Calculated properties

Formula & Space group & System & Functional & Remark & Result \\
\hline
hafnium disilicide (HfSi$_{2}$) & No. 63 & freestanding 1.18 nm thick membrane with (110) surface orientation, made, [001] transport at 300 K, 20-atomic-layer slab with two Si-terminated surfaces, each cleaved 0.38 Å above the underlying Si layer, from projections onto atom-centered spheres & r2SCAN & - & G$_{layer}$/G$_{total}$ (ballistic, layer 7 from the top, Si) 1.6 %; G$_{layer}$/G$_{total}$ (ballistic, layer 8 from the top, Si) 1.1 %; G$_{layer}$/G$_{total}$ (ballistic, layer 9 from the top, Si) 2.4 %; G$_{layer}$/G$_{total}$ (ballistic, layer 10 from the top, Hf) 6.5 % \\
CoSi & P213 & free-standing 1.75 nm thick (100) film, 32 atomic layers, both faces Co/Si-terminated and cut 0.87 Å above the next Co/Si layer, with 5.2 H atoms/nm² adsorbed in an ordered layer on the top face, 300 K, current along the more conductive in-plane <100> axis, by projection on atomic spheres & r2SCAN & magnetic here, unlike the bulk, perhaps spuriously; functionals differ widely on its moments & G$_{layer}$/G$_{total}$ (ballistic, layer 6 from the top, Si) 0.3 %; G$_{layer}$/G$_{total}$ (ballistic, layer 7 from the top, Si) 0.4 %; G$_{layer}$/G$_{total}$ (ballistic, layer 8 from the top, Co) 8.0 %; G$_{layer}$/G$_{total}$ (ballistic, layer 9 from the top, Co) 6.3 %; G$_{layer}$/G$_{total}$ (ballistic, layer 10 from the top, Si) 0.4 %; G$_{layer}$/G$_{total}$ (ballistic, layer 11 from the top, Si) 0.3 % \\
copper dialuminide (CuAl$_{2}$) & No. 140 & freestanding 1.1 nm thick membrane with (100) surface orientation, made, ordered oxygen adsorption at 3.5 atoms/nm² on the upper face of a slab of 11 atomic planes, each side ending in Al initially 1.09 Å from the Al plane beneath, conduction along [001] at 300 K, decomposed by atomic-sphere weights & r2SCAN & partly reconstructed from the ideal cut & G$_{layer}$/G$_{total}$ (ballistic, layer 6 from the top, Cu) 15.4 %; G$_{layer}$/G$_{total}$ (ballistic, layer 7 from the top, Al) 7.3 %; G$_{layer}$/G$_{total}$ (ballistic, layer 8 from the top, Al) 5.8 %; G$_{layer}$/G$_{total}$ (ballistic, layer 9 from the top, Cu) 17.6 %; G$_{layer}$/G$_{total}$ (ballistic, layer 10 from the top, Al) 7.1 %; G$_{layer}$/G$_{total}$ (ballistic, layer 11 from the top, Al) 6.3 % \\